3C-CSi, Mo_i defect; DFT (r2SCAN); Bader charge of the Mo atom in charge state +4 0.85 e; Bader charge of the Mo atom in charge state +3 0.61 e; Bader charge of the Mo atom in charge state +1 -0.01 e; Bader charge of the Mo atom in charge state 0 -0.42 e
Ruddlesden-Popper phase Sr5Ti4O13, (001) film clamped to the lattice of SrMoO3, space group Cmc21, the ideal Ruddlesden-Popper cell's axes a ≤ b; DFT-PBEsol (remark: the same calculation in PBEsol on the r2SCAN+rVV10 structure missed its lab check); electronic dielectric constant along a 5.53; optical dielectric constant along the b axis 5.53; optical dielectric constant along the c axis 5.58
gas-phase Rh(O)H2 fragmenting into Rh(O)H and atomic hydrogen; B2GP-PLYP-D3(BJ)//ωB97X-D3(BJ) (remark: not checked against measurements); bond strength (BDE, 0 K) 2.13 eV
the first transition state in the aqueous cleavage of the Si-O bond of Si(OH)3-OAl(OH)3⁻ (a cluster model of a silicate of Al) by acid hydrolysis with H3O⁺, 3 further explicit waters, etchant at 1 mol/L, associative path; at this point: Si-O forms and H transfer; ωB97M-V/SMD//B3LYP-D4; Si-O Wiberg bond order (bond to the leaving group) 0.54; IAO charge on the central Si atom 1.91 e; IAO partial charge of the leaving oxygen atom -0.89 e; Wiberg bond index of the forming Si–O bond 0.20
amorphous InGaZnO_x (In/Ga/Zn molar ratio 2/1/1), O atom (neighbours Zn at 1.90 Å (which has 4 O), In at 2.09 Å (6 O), In at 2.15 Å (7 O)), quenched, defect-free, sample ID 2, 1 eV broadening applied, energy calibrant: measured ZnO peak; r2SCAN with half a core hole (remark: such values missed their lab check; a learned potential made the glass); X-ray absorption onset E_onset at the O K edge (0.25 Mb criterion) 531.41 eV; centroid energy of the O K-edge absorption spectrum between 528 and 548 eV 538.57 eV; E_peak (O K-edge XAS, peak 1 of 4) 533.2 eV; position of the 2nd of 4 oxygen K-edge absorption peaks 539.1 eV; position of the 3rd of 4 oxygen K-edge X-ray absorption peaks 543.3 eV; O K-edge NEXAFS peak position (4th of 4) 546.0 eV
a free-standing (001) film of 6 cation layers cut from tetragonal (P42/nmc) ZrO2, indexed on a 3.6 × 3.6 × 5.2 Å cell, in-plane lattice relaxed, with areas as cut, bare; PBEsol on r2SCAN+rVV10 geometries (remark: not checked against measurements; the film left that phase as it relaxed, and what it became depends on the search); surface excess energy per unit area relative to the parent crystal, averaged over both sides 0.937 J/m2; energy with respect to the bulk monoclinic (P21/c) phase 330.6 meV per cation; absolute vacuum-level difference between the two surfaces 0.00 eV
amorphous InGaZnO_x (In/Ga/Zn molar ratio 1/2/1), O atom (bonded to 1 In and 3 Zn at 1.90 to 2.23 Å), melt-quench model no. 1, without defects; DFT (r2SCAN) (remark: such values missed their lab check; a learned potential made the glass); ¹⁷O NMR quadrupolar coupling parameter C_Q 1.30 MHz; η (EFG) 0.28
gaseous Ir(acac)(chd)⁺, doublet, cation of: (acetylacetonato)(1,3-cyclohexadiene)iridium; ωB97X-D3(BJ); q_Hirshfeld(Ir) 0.47 e; net charge on the acac moiety from Hirshfeld population analysis 0.08 e; Hirshfeld charge on the 1,3-cyclohexadiene ligand 0.46 e; unpaired spin population on iridium from Hirshfeld analysis 0.95; Hirshfeld spin population on the acetylacetonato ligand 0.04; Hirshfeld spin population on the 1,3-cyclohexadiene ligand 0.01
Σ17 (410) boundary between NaCl-type MgO grains tilted symmetrically about [001]; DFT (r2SCAN) (remark: from thin grains and few k-points, so it can be tenths of an eV off); highest filled level measured from the bulk valence band maximum 0.01 eV; lowest unoccupied level relative to the bulk conduction band minimum -1.53 eV
amorphous In-Ga-Zn oxide (In:Ga:Zn = 4:2:3), O atom (neighbours In at 2.08 Å (which has 4 O), In at 2.09 Å (5 O), In at 2.21 Å (6 O); 2.28 Å from the defect) at an O vacancy (charge +2; the missing O was bonded to 4 In; nearest metals In at 2.3 Å, In at 2.3 Å, In at 2.6 Å, In at 2.6 Å and In at 3.3 Å); r2SCAN with half a core hole (remark: such values missed their lab check; a learned potential made the glass); O K-edge absorption onset shift relative to the same atom without the defect 0.09 eV; ΔE_centroid (O K-edge XAS, relative to the same atom without the defect) -0.01 eV
aqueous [Ta(HPO4)(OH)3(H2O)2], octahedral, singlet, ligand bound by 1 phosphoryl O, protonated at phosphoryl O; ligand, in any protonation state: phosphate; ωB97M-V/SMD//B3LYP-D4 with 12 explicit outer waters; net IAO charge on the outer-sphere waters 0.20 e
MoSi2 (I4/mmm, #139), freestanding 0.59 nm thick membrane with (101) surface orientation, made, 6 atomic layers thick, terminated on each side by Si 0.99 Å above the next Mo plane before relaxation, ordered top-side H adsorption at 7.4×10¹⁴ atoms/cm²; DFT (r2SCAN) (remark: this method missed its lab check on elements' work functions); electron work function W, mean of the top and bottom sides 4.74 eV
MoNiP2 (P63/mmc); DFT (r2SCAN); cell parameter a 3.333 Å; c-axis length 11.128 Å
Ga2LuNi (Cmcm, #63), r²SCAN meta-GGA geometry, axes labelled b, c, a from longest to shortest; r2SCAN + Boltzmann transport with a constant mean free path (remark: not checked against measurements); transverse orbital magnetoresistance Δρ/ρ at Bλ = 100 T nm (averaged over three axes) 1.4 %; transverse orbital magnetoresistance Δρ/ρ at Bλ = 1000 T nm (averaged over three axes) 27 %; orbital contribution to the longitudinal magnetoresistance at Bλ = 100 T nm, averaged over x, y and z 0.35 %; orbital contribution to the longitudinal magnetoresistance at Bλ = 1000 T nm, averaged over x, y and z 8.5 %
adsorbate-free Mo (110) facet, surface Mo atom (bonded to H and 10 Mo, and to C of the adsorbate; level with the adsorbate-free surface's top heavy atom) beside the adsorbed product of the step ZnEt* → Zn* + Et* (earlier: ZnEt2 dissociates at its bond to Et), surface coverage 0.89 nm⁻²; r2SCAN+rVV10 (remark: the product may have lower forms); interatomic distance between bonded Mo and H atoms 2.09 Å; d_min(Mo–Mo) 2.65 Å; d_max(Mo–Mo) 3.17 Å; substrate–adsorbate bond distance d(Mo–C) 2.45 Å
wurtzite AlN (P63mc, #186), V_Al–H_i pair, charge -2, Cs symmetry, local vibrational mode: the highest of 3, mainly a stretch of N-H; DFT (r2SCAN); change in harmonic wavenumber upon deuteration at the defect's H site -870.2 cm-1; H/D wavenumber ratio in the harmonic approximation on deuteration of the defect 1.369; harmonic ¹⁴N → ¹⁵N isotope shift for an N atom 1.03 Å from the defect H atom -6.9 cm-1